AlSe, sheet, +1.5% uniaxial strain along a shortest lattice vector by GLLB-SC -> calculated lowest direct bandgap 3.853 eV
Sn3MgO4 (space group Amm2), -0.8% biaxial strain in the (001) plane by optB88-vdW -> calculated lowest direct bandgap 2.146 eV
wurtzite SiC by GW (G₀W₀@PBE) -> calculated lowest direct bandgap 4.988 eV; vs measured: SiC (cubic, F-43m): smallest direct gap = 6.0 eV (300 K)
Mo4S6SeTe (space group Pm), 4 GPa by PBE+D3(BJ) -> calculated lowest direct bandgap 1.039 eV
SnC (space group P63mc), 8 GPa by HSE06@PBE -> calculated lowest direct bandgap 2.051 eV
LaBiSc2O6 (space group P4/mmm) by AM05 -> calculated lowest direct bandgap 1.918 eV
Sr2HfZrO6 (space group P4/mmm) by PBE -> calculated lowest direct bandgap 3.732 eV
GaS (space group P-6m2) by GW (G₀W₀@PBEsol) -> calculated lowest direct bandgap 2.547 eV; vs measured: GaS (phase not stated): smallest direct gap = 3.05 eV (single crystal, 77 K)